Calculated properties

At the PBEsol on rescaled r²SCAN geometries level, the substitutional W-Cl pair (both on Cu sites) in copper (Cu) (Fm-3m) (periodic simulation cell of 108 sites) (remark: not checked against measurements; only an order of magnitude, with no vibrational entropy) shows a base-10 logarithm of the mass-action constant for pair formation at 100 °C (dilute solution, concentrations per host atom) of 2.8 and a base-10 logarithm of the mass-action constant for pair formation at 400 °C (dilute solution, concentrations per host atom) of 2.3.
According to RPBE on rescaled r²SCAN geometries, the pair formed by an off-center S_Al substitutional defect and an interstitial O atom in aluminium (Al) (Fm-3m) (periodic simulation cell of 108 sites) (remark: not checked against measurements; takes r2SCAN's k-mesh correction, which is too large for this functional; may include binding to the vacancy beside S; only an order of magnitude, with no vibrational entropy) has a base-10 logarithm of the mass-action constant for pair formation at 100 °C (dilute solution, concentrations per host atom) of 4.0 and a base-10 logarithm of the mass-action constant for pair formation at 400 °C (dilute solution, concentrations per host atom) of 2.5.